Computed values

Cr1 Mo1 Ti1 in Imma, #74 by r2SCAN → calculated electronic band gap 0.0 eV
CsY2TlSe4 in P-6m2, +0.5% uniaxial strain along [0001] by r2SCAN → average volume per atom 31 Å³ per atom
Mg2 O3 Zn1 in P4/nmm, #129 by GLLB-SC → calculated electronic band gap 4.3 eV
Al1 In1 N2 in P-4m2, #115, +3% uniaxial deformation along [100] by PET-OMat-S (machine-learned potential) → average volume per atom 13 Å³ per atom
Fr2K2OBr2 in I4/mmm, on the lattice of Fr2K2OI2 by r²SCAN+D3(BJ)-ATM (remark: without LO-TO splitting) → maximum zone-center phonon frequency (no LO-TO splitting) 266 cm-1
Ba1 Cr1 F6 in R-3m, #166, under biaxial strain of +1% in the (0001) plane, other dimensions fixed by r2SCAN (remark: doubtful: the run may have ended in a false, metastable or unconverged electronic or spin state) → lowest q = 0 optical phonon frequency ν_opt (minus sign if imaginary) -630.7 cm-1
Cu2 Hf1 S3 in P21/m, #11 by r2SCAN → lowest q = 0 optical phonon frequency ν_opt (minus sign if imaginary) 36.78 cm-1
C2 Mo1 Y1 in P63/mmc, #194 by PBEsol (remark: without LO-TO splitting) → maximum zone-center phonon frequency (no LO-TO splitting) 620 cm-1
Cd2 S2 Se3 Zn3 in R3m, #160, under biaxial strain of +2% in the (11-20) plane, other dimensions fixed by Stillinger-Weber (force field) (remark: without LO-TO splitting) → maximum zone-center phonon frequency (no LO-TO splitting) 413 cm-1
Cu2 Sr1 in Fd-3m, #227 by r2SCAN → calculated electronic band gap 0.0 eV
As1 Cd2 I1 in I-42d, #122 by HSE06 → enthalpy of formation -0.4 eV per atom
C1 Rb1 in Immm, #71 by r2SCAN → enthalpy of formation 0.1 eV per atom